DFT results

[r²SCAN] amorphous ternary oxide containing indium and zinc in a mole ratio of 2 to 1, In atom (bonded to 5 O; to 6 O without the defect; 3.90 Å from the defect) at interstitial H (charge -1; as a hydroxyl; nearest metals In at 2.6 Å, Zn at 2.7 Å, In at 2.7 Å, In at 2.7 Å and Zn at 2.8 Å) (remark: such values missed their lab check, which had only other elements; a learned potential made the glass; it may ionize in a larger cell; metals trap two of the electrons, and in HSE06 such forms are almost never as stable as charge +1; the sign means little, as η is near 1): quadrupole coupling C_Q of ¹¹⁵In = 211 MHz, field-gradient asymmetry η = 0.93
[LAK on r2SCAN geometries] amorphous mixed oxide of indium, gallium and zinc in the atomic proportions 4:2:3, In atom (bonded to 6 O at 2.05 to 2.51 Å), defect-free, quenched sample 2 (remark: such values missed their lab check, which had only other elements; a learned potential made the glass): quadrupole coupling C_Q of ¹¹⁵In = 322 MHz
[HSE06 on r2SCAN geometries] a-In2O3, In atom (bonded to 5 O; 3.99 Å from the defect) at interstitial H (charge +1; as a hydroxyl; nearest metals In at 2.5 Å, In at 2.5 Å, In at 2.7 Å, In at 2.8 Å and In at 2.9 Å) (remark: such values missed their lab check, which had only other elements; a learned potential made the glass): quadrupole coupling C_Q of ¹¹⁵In = -115 MHz
[r2SCAN with semicore states] amorphous mixed oxide of indium, gallium and zinc in the atomic proportions 10:1:1, In atom (bonded to 6 O at 2.10 to 2.29 Å), defect-free, quenched sample 4 (remark: such values missed their lab check, which had only other elements; a learned potential made the glass): quadrupole coupling C_Q of ¹¹⁵In = -139 MHz
[LAK on r2SCAN geometries] amorphous In-Ga-Zn oxide (In:Ga:Zn = 3:1:1), In atom (bonded to 6 O; 3.77 Å from the defect) at an O vacancy holding two H (charge 0; as two H on metals; the missing O was bonded to 3 In; nearest metals In at 2.0 Å, In at 2.2 Å, In at 2.5 Å, Zn at 2.6 Å and In at 3.6 Å) (remark: such values missed their lab check, which had only other elements; a learned potential made the glass): quadrupole coupling C_Q of ¹¹⁵In = -329 MHz
[LAK on r2SCAN geometries] amorphous ternary oxide containing indium and zinc in a mole ratio of 1 to 1, In atom (bonded to 5 O; to 4 O without the defect; 3.92 Å from the defect) at an O vacancy (charge 0; the missing O was bonded to 2 In and 1 Zn; nearest metals In at 1.7 Å, Zn at 2.0 Å, In at 2.2 Å, In at 3.1 Å and Zn at 3.8 Å) (remark: such values missed their lab check, which had only other elements; a learned potential made the glass): quadrupole coupling C_Q of ¹¹⁵In = -223 MHz
[LAK on r2SCAN geometries] amorphous InGaZnO4 with a low mass density of 5.53 g cm⁻³, In atom (bonded to 6 O at 2.10 to 2.30 Å), defect-free, quenched sample 4 (remark: such values missed their lab check, which had only other elements; a learned potential made the glass): quadrupole coupling C_Q of ¹¹⁵In = 202 MHz
[LAK on r2SCAN geometries] amorphous In-Ga-Zn oxide (In:Ga:Zn = 1:3:2), In atom (bonded to 5 O; 3.32 Å from the defect) at an O vacancy holding one H (charge +1; as H on metal; the missing O was bonded to 1 In and 2 Ga; nearest metals Ga at 1.9 Å, Ga at 1.9 Å, In at 2.7 Å, Zn at 3.4 Å and In at 3.5 Å) (remark: such values missed their lab check, which had only other elements; a learned potential made the glass): quadrupole coupling C_Q of ¹¹⁵In = -234 MHz
[LAK on r2SCAN geometries] amorphous mixed oxide of indium, gallium and zinc in the atomic proportions 2:1:2, In atom (bonded to 6 O; 2.61 Å from the defect) at an O vacancy (charge 0; the missing O was bonded to 2 In and 2 Zn; nearest metals Zn at 1.6 Å, Zn at 1.7 Å, In at 1.9 Å, In at 2.6 Å and Ga at 3.4 Å) (remark: such values missed their lab check, which had only other elements; a learned potential made the glass): quadrupole coupling C_Q of ¹¹⁵In = -234 MHz
[r²SCAN] amorphous mixed oxide of indium, gallium and zinc in the atomic proportions 2:1:1, In atom (bonded to 6 O; 3.92 Å from the defect) at an O vacancy (charge 0; the missing O was bonded to 2 Ga and 1 Zn; nearest metals Ga at 1.4 Å, Ga at 1.5 Å, Zn at 2.1 Å, Ga at 2.8 Å and Ga at 3.7 Å) (remark: such values missed their lab check, which had only other elements; a learned potential made the glass): quadrupole coupling C_Q of ¹¹⁵In = 140 MHz, field-gradient asymmetry η = 0.51
[LAK on r2SCAN geometries] amorphous mixed oxide of indium, gallium and zinc in the atomic proportions 2:2:1, In atom (bonded to 6 O at 2.05 to 2.47 Å), defect-free, quenched sample 8 (remark: such values missed their lab check, which had only other elements; a learned potential made the glass; the sign means little, as η is near 1): quadrupole coupling C_Q of ¹¹⁵In = 215 MHz
[HSE06 on r2SCAN geometries] amorphous mixed oxide of indium, gallium and zinc in the atomic proportions 5:1:6, In atom (bonded to 5 O at 2.10 to 2.24 Å), defect-free, quenched sample 1 (remark: such values missed their lab check, which had only other elements; a learned potential made the glass): quadrupole coupling C_Q of ¹¹⁵In = 338 MHz
[r2SCAN with semicore states] amorphous mixed oxide of indium, gallium and zinc in the atomic proportions 5:1:3, In atom (bonded to 6 O at 2.12 to 2.44 Å), defect-free, quenched sample 2 (remark: such values missed their lab check, which had only other elements; a learned potential made the glass): quadrupole coupling C_Q of ¹¹⁵In = -207 MHz
[LAK on r2SCAN geometries] amorphous mixed oxide of indium, gallium and zinc in the atomic proportions 4:1:1, In atom (bonded to 6 O; 2.97 Å from the defect) at interstitial H (charge -1; as H on metal; nearest metals In at 1.9 Å, In at 2.0 Å, Ga at 2.8 Å, In at 3.0 Å and In at 3.1 Å) (remark: such values missed their lab check, which had only other elements; a learned potential made the glass; usually not the lowest form at this charge): quadrupole coupling C_Q of ¹¹⁵In = -175 MHz